CaCu5-type Cu5Sr, r2SCAN structure by PBEsol + Boltzmann transport with a constant mean free path (remark: the same calculation in r2SCAN missed its lab check) → apparent carrier concentration from the magnitude of the mean Hall coefficient at 295 K 6.16 ×10²² cm⁻³, μ_H/λ at 295 K (mean free path λ in nm) 0.963 cm² V⁻¹ s⁻¹
gas-phase reaction Ti(OEt)4 + HF → TiF(OEt)3 + EtOH by r2SCAN-D4//PBE0-D3(BJ) (remark: not checked against measurements) → reaction enthalpy at 298 K -49.0 kJ/mol
InGaZnO4 (amorphous, quench rate = 3 K/ps), O atom (bonded to 3 In and 1 Ga; 3.13 Å from the defect) at an O vacancy holding two H (charge +2; as one H on metal and a hydroxyl; the missing O was bonded to 2 In and 1 Zn; nearest metals In at 2.1 Å, Zn at 2.1 Å, In at 2.2 Å, Ga at 2.9 Å and Zn at 3.4 Å) by r2SCAN meta-GGA (remark: such values missed their lab check; a learned potential made the glass) → ¹⁷O quadrupolar coupling constant C_Q 2.18 MHz, η_Q 0.89
Y-substituted polar orthorhombic ZrO2 with Y on 6.25% of cation sites and 1.56% of the O sites vacant to compensate it, clamped to the polar phase's (001) plane at +2% biaxial strain, in its own lowest orientation, one quasi-random Zr30Y2O63 cell by r2SCAN meta-GGA (remark: not checked against measurements) → shortest lattice parameter of the pseudocubic cell 5.033 angstrom, b_pc (a_pc ≤ b_pc ≤ c_pc) 5.189 angstrom, longest pseudocubic lattice parameter 5.401 angstrom
MgCl2(10-14) surface, reaction Mg(hfac)* + Cl* → Mg vacancy + MgCl(hfac)(g) at a top Mg atom (originally bonded to 5 Cl), 1.56 nm² cell by RPBE//r2SCAN+rVV10 (remark: not checked against measurements) → E_des of the etch product 0.89 eV
F at the 52.2° Σ75 (3 -4 0)/(2 -11 10) asymmetric GB in bcc Mo, lowest arrangement found, 2.69 solute atoms per nm² by LAK + Landauer transport (remark: the same calculation in r2SCAN missed its lab check on pure metals' clean boundaries; the solute changed the boundary's structure; a lower structure may exist) → Δγ_GB (specific resistance change from the clean GB) 0.157 fΩ m², area-normalized resistance 1.16 fΩ m², R̄ (incident from (3 -4 0) grain) 57.1 %, R̄ (incident from (2 -11 10) grain) 56.4 %, Landauer conductance per unit area 0.4912 ×10¹⁵ S/m²
gaseous CHCCCH by PBE0-D3(BJ) → C-H bond distance 1.06 angstrom, shortest C-C interatomic distance 1.200 angstrom, length of the longest C-C bond 1.36 angstrom
a-Ga-Zn-O (cation ratio Ga:Zn = 1:5), Zn atom (neighbours O at 1.94, 1.95, 2.00 and 2.08 Å; nearest metal Ga at 2.84 Å; 4.69 Å from the defect) at an O vacancy (charge +1; the missing O was bonded to 1 Ga and 3 Zn; nearest metals Ga at 1.7 Å, Zn at 1.9 Å, Zn at 2.5 Å, Zn at 2.7 Å and Ga at 3.2 Å) by LAK on r2SCAN geometries (remark: a learned potential made the glass; this form is never the stable one in HSE06) → atomic s spin population ρ_s in the PAW sphere 0.002 electrons, p component of the local spin magnetization in the PAW sphere 0.001 electrons, d spin density integrated over the atom's PAW sphere 0.002 electrons